Simulation summary

According to DD-r2SCAN + one-dimensional multiphonon theory with HSE06 coupling, Mo on Si's site in 3C-SiC (F-43m) (net spin 1 μB at charge +1 and 2 μB at charge 0) (remark: other routes probably dominate; such values missed their lab check badly, and real capture can be far faster) has a σn (direct multiphonon, 300 K, q = +1) of 1e-23 cm².
According to DD-r2SCAN + one-dimensional multiphonon theory with HSE06 coupling, the vacancy-S pair (Vac_Ga–S_O) in β-Ga2O3 (with the Ga site 4-coordinated by O (⟨d⟩ = 1.84 Å) and the O site 3-coordinated by Ga (⟨d⟩ = 1.87 Å), net spin moment 1 μ_B at q = +2, 0 μ_B at q = +1, q = +1 metastable) (remark: it has rearranged away from the named sites; one charge is never the lowest (negative U); the same atoms are lower as another defect; from an extrapolated curve; near or past the s-wave limit, so it only shows fast capture; such values missed their lab check badly, and real capture can be far faster) has a σn (direct multiphonon, 300 K, q = +2) of 3e-12 cm².